Computed values

Cl on S's site with added H near the interface of amorphous HfO2 on monolayer MoS2, interface 1, 1.3 Å deep in the monolayer MoS2 by HISS (remark: one site in one model; the same calculation in HSE06 missed its lab check) => Fermi level at the +2/+1 charge-state crossover, relative to the monolayer MoS2 VBM 1.41 eV, Fermi level at the +1/0 charge-state crossover, relative to the monolayer MoS2 VBM 1.79 eV
near-interface O dangling bond back-bonded to two Al for amorphous Al2O3 on monolayer MoS2, 1.2 angstroms inside the Al2O3 (amorphous) from interface 1 by HSE06+D3(BJ) (remark: one site in one model; the defect moves or rebonds away from this site; includes a wider rearrangement of the stack; its depth differs with its charge; this method missed its lab check) => Fermi level at the +1/-1 charge-state crossover, relative to the monolayer MoS2 VBM 0.77 eV
an S vacancy near the interface of amorphous SiO2 on monolayer MoS2, 1.5 Å into the monolayer MoS2 from interface 1 by HSE06+D3(BJ) (remark: one site in one model; one charge is only metastable; a nearby site is lower; a lower state of another sort isn't counted; includes a wider rearrangement of the stack; a broken-symmetry spin state; this method missed its lab check) => Fermi level at the -1/-2 charge-state crossover, relative to the monolayer MoS2 VBM 2.13 eV